Calculated properties

According to DFT (r2SCAN), an O atom (neighbours Ga at 1.82 Å (which has 4 O), Zn at 1.91 Å (3 O), Zn at 2.04 Å (5 O); 3.03 Å from the defect) at an O vacancy holding one H (charge -1; as H on metal; the missing O was bonded to 3 In and 1 Zn; nearest metals Zn at 2.1 Å, In at 2.3 Å, In at 2.5 Å, In at 2.5 Å and In at 2.8 Å) in a-InGaZnO₄ (low density, 5.53 g/cc) (remark: such values missed their lab check; a learned potential made the glass; it may ionize in a larger cell; metals trap two of the electrons, and in HSE06 such forms are almost never as stable as charge +1; the sign means little, as η is near 1) has a ¹⁷O QCC (C_Q) of 4.52 MHz and an EFG tensor asymmetry of 0.95.
At the DFT (r2SCAN) level, an O atom (bonded to 1 In and 2 Ga; 3.76 Å from the defect) at an O vacancy (charge +2; the missing O was bonded to 3 Ga; nearest metals Ga at 2.1 Å, Ga at 2.3 Å, Ga at 2.7 Å, Ga at 2.7 Å and Ga at 3.8 Å) in amorphous In-Ga mixed oxide with a molar In-to-Ga ratio of 1:5 (remark: such values missed their lab check; a learned potential made the glass; the sign means little, as η is near 1) shows a ¹⁷O QCC (C_Q) of 3.47 MHz and an EFG tensor asymmetry of 0.95.
According to HSE06 on r²SCAN geometries, an O atom (bonded to 2 In and 2 Zn; 2.95 Å from the defect) at an O vacancy (charge +2; the missing O was bonded to 3 In and 1 Zn; nearest metals In at 2.2 Å, In at 2.4 Å, Zn at 2.7 Å, In at 2.7 Å and Zn at 2.9 Å) in amorphous In-Ga-Zn oxide (In:Ga:Zn = 3:1:1) (remark: such values missed their lab check; a learned potential made the glass) has a ¹⁷O QCC (C_Q) of 3.44 MHz.
According to HSE06 on r²SCAN geometries, an O atom (bonded to 2 In, 1 Ga and 1 Zn; 2.90 Å from the defect) at an O vacancy holding two H (charge 0; as two H on metals; the missing O was bonded to 1 In, 2 Ga and 1 Zn; nearest metals Ga at 1.7 Å, Zn at 1.8 Å, In at 2.2 Å, Ga at 3.1 Å and In at 3.7 Å) in amorphous indium gallium zinc oxide with an atomic ratio of In:Ga:Zn = 2:1:1 (remark: such values missed their lab check; a learned potential made the glass) has a ¹⁷O QCC (C_Q) of 2.17 MHz.
At the LAK on r²SCAN geometries level, an O atom (bonded to 2 In and 2 Zn; 3.54 Å from the defect) (the higher in coupling of 2 such) at an O vacancy holding two H (charge +2; as one H on metal and a hydroxyl; the missing O was bonded to 4 In; nearest metals In at 2.1 Å, In at 2.3 Å, In at 2.3 Å, In at 2.7 Å and Zn at 3.7 Å) in amorphous In-Zn oxide (In:Zn = 2:1) (remark: such values missed their lab check; a learned potential made the glass) shows a ¹⁷O QCC (C_Q) of 1.72 MHz.
According to HSE06 on r²SCAN geometries, an O atom (bonded to 4 Ga; 3.60 Å from the defect) at two interstitial H from a split H2 (charge 0; as one H on metal and a hydroxyl; the metals nearest to either H are Ga at 1.6 Å, Ga at 2.4 Å, Ga at 2.5 Å, Zn at 2.8 Å and Ga at 3.0 Å) in amorphous Ga-Zn oxide (Ga:Zn = 5:1) (remark: such values missed their lab check; a learned potential made the glass) has a ¹⁷O QCC (C_Q) of 3.52 MHz.
At the DFT (r2SCAN) level, an O atom (bonded to 2 Ga and 1 Zn; 2.90 Å from the defect) at an O vacancy holding two H (charge 0; as two H on metals; the missing O was bonded to 1 In, 1 Ga and 1 Zn; nearest metals Ga at 1.7 Å, Zn at 2.1 Å, In at 2.3 Å, Ga at 3.3 Å and Ga at 3.7 Å) in amorphous In-Ga-Zn oxide (In:Ga:Zn = 1:4:1) (remark: such values missed their lab check; a learned potential made the glass) shows a ¹⁷O QCC (C_Q) of 6.42 MHz and an EFG tensor asymmetry of 0.34.
According to LAK on r²SCAN geometries, an O atom (bonded to 3 In and 1 Zn; 3.12 Å from the defect) at two interstitial H from a split H2 (charge 0; as one H on metal and a hydroxyl; the metals nearest to either H are In at 1.9 Å, Zn at 2.4 Å, Zn at 2.4 Å, Zn at 2.5 Å and Zn at 2.5 Å) in amorphous indium gallium zinc oxide with an atomic ratio of In:Ga:Zn = 2:1:2 (remark: such values missed their lab check; a learned potential made the glass) has a ¹⁷O QCC (C_Q) of 2.42 MHz.
At the DFT (r2SCAN) level, an O atom (bonded to 1 In, 1 Ga and 1 Zn; 3.24 Å from the defect) at interstitial H (charge -1; as a hydroxyl; nearest metals Ga at 2.3 Å, Zn at 2.5 Å, Zn at 2.8 Å, Ga at 2.9 Å and In at 2.9 Å) in amorphous In-Ga-Zn oxide (In:Ga:Zn = 2:3:1) (remark: such values missed their lab check; a learned potential made the glass; it may ionize in a larger cell; metals trap two of the electrons, and in HSE06 such forms are almost never as stable as charge +1) shows a ¹⁷O QCC (C_Q) of 4.87 MHz and an EFG tensor asymmetry of 0.77.
At the HSE06 on r²SCAN geometries level, an O atom (bonded to 1 In and 2 Zn; 3.76 Å from the defect) at an O vacancy (charge 0; the missing O was bonded to 5 Zn; nearest metals Zn at 1.7 Å, Zn at 1.8 Å, Zn at 2.0 Å, Zn at 2.1 Å and Zn at 2.5 Å) in amorphous In-Zn mixed oxide with a molar In-to-Zn ratio of 1:2 (remark: such values missed their lab check; a learned potential made the glass; it may ionize in a larger cell) shows a ¹⁷O QCC (C_Q) of 4.35 MHz.
At the LAK on r²SCAN geometries level, an O atom (bonded to 1 Ga and 2 Zn; 3.33 Å from the defect) at interstitial H (charge +1; as a hydroxyl; nearest metals Ga at 2.3 Å, Ga at 2.5 Å, Ga at 2.5 Å, Ga at 2.7 Å and Zn at 2.8 Å) in amorphous Ga-Zn mixed oxide with a molar Ga-to-Zn ratio of 2:1 (remark: such values missed their lab check; a learned potential made the glass; includes a lasting rearrangement of the glass) shows a ¹⁷O QCC (C_Q) of 5.07 MHz.
According to DFT (r2SCAN), an O atom (bonded to 1 In and 2 Zn; 3.20 Å from the defect) at an O vacancy (charge 0; the missing O was bonded to 1 In and 3 Zn; nearest metals Zn at 1.8 Å, Zn at 1.9 Å, In at 2.2 Å, Zn at 2.8 Å and Zn at 3.4 Å) in amorphous In-Zn mixed oxide with a molar In-to-Zn ratio of 1:3 (remark: such values missed their lab check; a learned potential made the glass) has a ¹⁷O QCC (C_Q) of 4.42 MHz and an EFG tensor asymmetry of 0.08.